Within PBEsol, Ag2GeS2Te in Imm2 is found to have a formation energy from the elements of -0.16 eV per atom.
ScZr8 in P6/mmm, hexagonal was studied in r²SCAN+SOC (remark: doubtful: it includes the strain energy of another functional's geometry), where its formation energy from the elements equals -0.04 eV per atom.
Within MACE-MPA-0 (machine-learned potential), Hf4Ni2AsP in P-1 is found to have a formation energy from the elements of -0.89 eV per atom.
Ni2AlSi2Ge in P21, monoclinic was studied in HSE06, where its formation energy from the elements equals -0.41 eV per atom.
Within LDA, VCr8 in I4/mmm (remark: doubtful: it includes the strain energy of another functional's geometry) is found to have a formation energy from the elements of -0.02 eV per atom.
Within TM, InAlBAs3 in Pm (remark: doubtful: it includes the strain energy of another functional's geometry) is found to have a formation energy from the elements of 0.02 eV per atom.
Zr4NbGa3 in I4/mcm, tetragonal was studied in r²SCAN+SOC, where its formation energy from the elements equals -0.58 eV per atom.
Ag2CdSiS4 in I-42m, tetragonal was studied in r²SCAN+SOC (remark: doubtful: it includes the strain energy of another functional's geometry), where its formation energy from the elements equals -0.58 eV per atom.